Simulation summary

- MnWPt10 (C2/m): AM05 (remark: not the ground state; doubtful: it includes the strain energy of another functional's geometry) enthalpy of mixing ΔH_mix from the Cmmm end members WPt5 and MnPt5 -13.85 meV/atom